Formula; Symmetry; System; Functional; Remark; Result
the reaction Hf(NH2)(HF)F* → Hf(NH2)F* + HF* on Hf/N-terminated HfN(100); -; -; harmonic transition-state theory on RPBE//rev-vdW-DF2; "freeing the products takes more than this barrier; a reactant or product has no intact minimum"; "log10(k_f/s⁻¹) at 200 °C 11.6; log10(k_f/s⁻¹) at 300 °C 11.8; log10(k_f/s⁻¹) at 400 °C 12.0"
hexagonal gallium mononitride; -; F_N-V_Ga complex, in its lowest form at each charge; DFT (r2SCAN); not checked against measurements; "lowest eigenvalue of the elastic dipole tensor in charge state 0 (positive for lattice expansion) 2.8 eV; second-largest principal component of the elastic dipole tensor for charge state 0 (positive if the defect expands the lattice) 5.4 eV; highest principal component of the elastic dipole tensor, P_max (charge state 0, positive for expansion of the host) 6.6 eV"
a-In–Ga–Zn–O with cation ratio In:Ga:Zn = 3:2:1; -; "O atom (bonded to 4 In; 2.98 Å from the defect) at an O vacancy holding two H (charge +2; as one H on metal and a hydroxyl; the missing O was bonded to 3 In and 1 Ga; nearest metals In at 2.1 Å, In at 2.2 Å, Ga at 2.4 Å, In at 2.4 Å and Ga at 3.7 Å)"; DFT (r2SCAN); "such values missed their lab check; a learned potential made the glass"; "oxygen-17 quadrupolar coupling C_Q -1.70 MHz; quadrupolar asymmetry 0.47"
α-cristobalite SiO₂(101) surface with 4.9 single silanol groups per nm²; -; "band of the rock of CH3 bonded to Si (mixed with the antisymmetric Si-C stretch of CH3 bonded to Si; the 3rd highest in wavenumber of 3 such; 2 modes per cell) at the reacting site before the step O-SiMe3* + AlMe2(OiPr) → O-AlMe(OiPr)* + SiMe4 (earlier: SiMe3(NMe2) binds at O-H and loses NMe2 as HNMe2), 1.6 nm² cell"; DFT (PBEsol); such values missed their lab check in r2SCAN+rVV10; mean harmonic wavenumber weighted by IR intensity 661 cm⁻¹
reaction Ir(cod)(Cp)* + O* → Ir(cyclo[CCH2CH2CHCHCH2CH2CH])(Cp)* + OH* on Ir(111) precovered with 7.4 O per nm²; -; 1.61 nm² cell, cod: 1,5-cyclooctadiene; harmonic transition-state theory on RPBE//rev-vdW-DF2; "the barrier may be too high, as the path starts above the reactants' lowest state; may be too fast, as any rise to the separated fragments isn't counted"; "base-10 logarithm of the per-site forward rate constant in s⁻¹ at 200 °C and unit coverages 3.0; base-10 logarithm of the per-site forward rate constant in s⁻¹ at 300 °C and unit coverages 4.9; base-10 logarithm of the per-site forward rate constant in s⁻¹ at 400 °C and unit coverages 6.3"
Al(CH₃)F₂(ads) on NiAl(100) with Al termination; -; -; detailed balance with unit sticking on r2SCAN+rVV10//rev-vdW-DF2; the same calculation in rev-vdW-DF2 missed its lab check on binding energies; "log10 k_des (s⁻¹) at 200 °C -13.0; log10 k_des (s⁻¹) at 300 °C -7.8; log10 k_des (s⁻¹) at 400 °C -4.1"
(100) surface of Si₀.₅Ge₀.₅ in the 2×1 reconstruction with one H at each end of every dimer; -; etch step (*Ge)2(*SiH)Ge• + FNO(g) → (*Ge)2(*SiH)GeF + NO(g) (the dangling bond taking F from FNO), 1.22 nm² cell; r2SCAN+rVV10; "its k-points omit Γ, so the gap may be too wide; one random arrangement of the alloy"; "energy of the highest occupied state of the initial slab, referenced to vacuum -4.99 eV; lowest unoccupied orbital energy of the initial slab on the absolute vacuum scale -4.10 eV; highest occupied eigenvalue of the reacted slab, referenced to the vacuum level, with no gas-phase products present -5.38 eV; bottom of the slab's unoccupied states relative to vacuum at the end of the step, with any evolved gas removed -3.73 eV"
β-Ga2O3; C2/m; Be on Ga's site next to Ti on Ga's site, charge +1, spin 1/2, on the Ga site with 4 O at a mean 1.84 Å and the Ga site with 6 O at a mean 2.00 Å, about Cs symmetry, nucleus: O with 1 Be at 1.59 Å and 2 Ga at 1.83 to 1.94 Å, 2.68 Å from the atom with the most spin, mean of 2 alike; PBEsol on HSE06 geometries; -; "isotropic hyperfine parameter a for ¹⁷O -4.36 MHz; anisotropic ¹⁷O hyperfine coupling constant b (A∥ = a + 2b) -13.5 MHz; ¹⁷O NQCC 4.26 MHz; atomic spin population (Voronoi partitioning) 0.086 electrons"
non-crystalline Ga-Zn oxide of metal composition Ga:Zn = 1:2; -; "O atom (bonded to 3 Ga; 2.68 Å from the defect) at an O vacancy holding one H (charge -1; as H on metal; the missing O was bonded to 1 Ga and 3 Zn; nearest metals Zn at 1.8 Å, Zn at 1.9 Å, Zn at 1.9 Å, Ga at 2.3 Å and Zn at 3.2 Å)"; LAK on r2SCAN geometries; "such values missed their lab check; a learned potential made the glass; metals trap two of the electrons, and in HSE06 such forms are almost never as stable as charge +1"; oxygen-17 quadrupolar coupling C_Q 5.21 MHz
non-crystalline In-Ga oxide of metal composition In:Ga = 2:1; -; "O atom (bonded to 2 In and 1 Ga; 3.79 Å from the defect) at interstitial H (charge +1; as a hydroxyl; nearest metals In at 2.5 Å, In at 2.7 Å, In at 2.7 Å, In at 2.8 Å and In at 2.9 Å)"; DFT (r2SCAN); "not checked against measurements; a learned potential made the glass; without the cell's charged background, about 0.2 eV higher per unit of positive charge; with the core hole its sign may differ"; "initial-state O 1s core-level binding energy shift relative to the O average in the defect-free film -0.18 eV; initial-state oxygen 1s core-electron binding energy minus that of the same atom without the defect -0.02 eV"
ferroelectric orthorhombic hafnium dioxide; -; Y_Hf-Hᵢ complex, charge -1, spin 1/2, about C1 symmetry, nucleus: O with 4 Hf at 2.10 to 2.27 Å and 1 H at 2.29 Å, 2.29 Å from the atom with the most spin; hybrid DFT (HSE06); "this charge is never the stable one; the electron may be partly the host's own"; "isotropic hyperfine parameter a for ¹⁷O -25.2 MHz; anisotropic ¹⁷O hyperfine coupling constant b (A∥ = a + 2b) -6.00 MHz; ¹⁷O NQCC -1.34 MHz; η_EFG 0.42; atomic spin population (Voronoi partitioning) 0.037 electrons; atomic s spin population ρ_s (PAW sphere) 0.003 electrons"
4H-carborundum; P6₃mc; Cl_C-Cᵢ complex, on the hexagonal site of C, net spin 0 μB at charge +1 and 1 μB at charge 0, in a metastable form at charge +1; hybrid DFT (HSE06); "it has rearranged away from the named sites; such values missed their lab check"; emission FWHM at 0 K for hole capture in charge state 0 0.43 eV
amorphous In-Ga-Zn oxide (In:Ga:Zn = 1:2:1); -; "O atom (bonded to 1 In, 1 Ga and 1 Zn; 2.92 Å from the defect) at an O vacancy holding one H (charge +1; as H on metal; the missing O was bonded to 1 In and 2 Ga; nearest metals Ga at 1.8 Å, In at 2.3 Å, Zn at 2.8 Å, Zn at 2.8 Å and Zn at 3.1 Å)"; DFT (r2SCAN); "such values missed their lab check; a learned potential made the glass"; "oxygen-17 quadrupolar coupling C_Q 3.77 MHz; quadrupolar asymmetry 0.70"
sapphire (aluminium oxide); -; Ga_Al-Zn_Al complex, charge 0, spin 1/2, about C1 symmetry, nucleus: Al with 6 O at 1.85 to 1.96 Å, 1.92 Å from the atom with the most spin; DD-PBE0 on HSE06 geometries; "HSE06, which gave the structure, may spread the hole too far; the isotropic part lacks core polarization"; "isotropic ²⁷Al HFCC -15.7 MHz; axial part b of the aluminum-27 hyperfine interaction (A∥ = A_iso + 2b) 0.95 MHz"
clean Co(0001) surface; -; "C atom (in C6H6N; bonded to H and 2 C; one of 2 alike) of the adsorbed product of the step aniline → NHPh* + H* (aniline dissociates at a bond to H), coverage 1.19 per nm²"; PBEsol ΔSCF on r2SCAN+rVV10 geometries; "not checked against measurements; the product may have lower forms"; core-level C 1s binding-energy shift (relative to C bonded to H and 2 C in gaseous aniline, C-C 1.39 to 1.40 Å, after adding the adsorbate-free surface's work function) -0.19 eV
m-zirconium oxide; -; Mg_Zr center, net spin 2 μB at charge +2 and 1 μB at charge +1; DD-r2SCAN; "the same atoms are lower as another defect; such values missed their lab check"; vertical PL energy, conduction band electron captured by the defect at q = +2 4.02 eV
clean Mo(110) surface; -; one impact of a neutral 25 eV Cl atom, incident along the normal, aimed at a point 0.1 Å from the highest Mo atom, on a line that passes 0.10 Å from Mo at the top and 1.47 Å from Mo 2.1 Å below the top, slab at 0 K; r2SCAN molecular dynamics; one trajectory, not a mean; "Cl projectile depth at deepest penetration (from the topmost host atom, positive downward) -1.34 Å; minimum projectile–Mo separation during the impact 1.42 Å; maximum Mo recoil energy in the slab 18.45 eV"
an intermediate of the gas-phase ligand exchange MoHCp(CO)3 + AlCl3 → MoHCl(CO)3 + AlCpCl2; -; singlet, with both the old and the new bonds; PW6B95-D3(BJ)//ωB97X-D3(BJ); not checked against measurements; relative enthalpy ΔH at 298 K (isolated reactants taken as zero) 11.2 kJ/mol
amorphous In-Zn oxide (In:Zn = 1:5); -; "Zn atom (bonded to 4 O; 3.26 Å from the defect) at interstitial H (charge +1; as a hydroxyl; nearest metals Zn at 2.4 Å, Zn at 2.6 Å, Zn at 2.6 Å, Zn at 2.8 Å and Zn at 2.9 Å)"; HSE06 on r2SCAN geometries; "such values missed their lab check; a learned potential made the glass; includes a lasting rearrangement of the glass"; ⁶⁷Zn quadrupole coupling constant (C_Q) 24.5 MHz
Ge(001) 2×1 surface without co-adsorbates; -; reaction F* + H* → HF(g) (recombinative desorption) at the two atoms of one dimer (Ge-F and Sn-H), 2.56 nm² cell; transition-state theory on rev-vdW-DF2//r2SCAN+rVV10; r2SCAN+rVV10 missed its lab check on barriers; "decadic logarithm of the kinetic constant for passing over the barrier, k in s⁻¹, at 300 °C 1.1; decadic logarithm of the kinetic constant for passing over the barrier, k in s⁻¹, at 400 °C 2.9; decadic logarithm of the kinetic constant for passing over the barrier, k in s⁻¹, at 500 °C 4.2"
amorphous In-Ga-Zn oxide (In:Ga:Zn = 10:1:1); -; "O atom (bonded to 3 In; 2.91 Å from the defect) at interstitial H (charge +1; as a hydroxyl; nearest metals In at 2.8 Å, Zn at 2.8 Å, In at 2.9 Å, Ga at 3.4 Å and In at 3.7 Å)"; LAK on r2SCAN geometries; "such values missed their lab check; a learned potential made the glass; includes a lasting rearrangement of the glass"; oxygen-17 quadrupolar coupling C_Q 5.09 MHz
isolated N adatom on the bare MgO(100) surface; -; -; transition-state theory on r2SCAN+rVV10; "this method missed its lab check on barriers; assumes that the spin changes freely along the path"; "site-to-site jump frequency per path along the easiest direction at 25 °C 160 s⁻¹; site-to-site jump frequency per path along the easiest direction at 100 °C 46000 s⁻¹; site-to-site jump frequency per path along the easiest direction at 250 °C 3.1e+07 s⁻¹; site-to-site jump frequency per path along the easiest direction at 400 °C 1.2e+09 s⁻¹"
rhombohedral Sb2Te3; R-3m; Sc on Sb's site; hybrid DFT (HSE06); this method missed its lab check; only stable charge state 0.00 e
gas-phase ligand exchange between TiH₃Br and AlH₃ to form TiH₄ and AlH₂Br; -; -; collision-limit rate theory on ωB97M-V//ωB97X-D3(BJ); "not checked against measurements; no saddle was found, and the real rate may be far lower; the pair may be trapped as a complex"; "log10 of an upper bound on the fraction of collisions that lead to reaction at 100 °C in the high-pressure limit -6.4; log10 of an upper bound on the fraction of collisions that lead to reaction at 200 °C in the high-pressure limit -5.1; log10 of an upper bound on the fraction of collisions that lead to reaction at 300 °C in the high-pressure limit -4.2; log10 of an upper bound on the fraction of collisions that lead to reaction at 400 °C in the high-pressure limit -3.6"